DFT results

At the DD-RSH-CAM level, Si at the Al position (Si_{Al}) in BaAlBO₃F₂ (#190) shows a transition level above valence band (+1/-1) of 8.39 eV and a transition level below conduction band (+1/-1) of 2.56 eV.
According to r2SCAN+U, the (111̄) facet of MnTiO₄ (manganese titanium oxide) (#14) (O termination above MnTiO₂) has an outer atoms move out from slab middle (O) of -0.01 Å.